First-principles data

[ωB97X-D3(BJ)] gaseous (SiF3)2O⁺, doublet, cation of: hexafluorodisiloxane: Hirshfeld spin on each Si = 0.03, Hirshfeld spin density on O = 0.85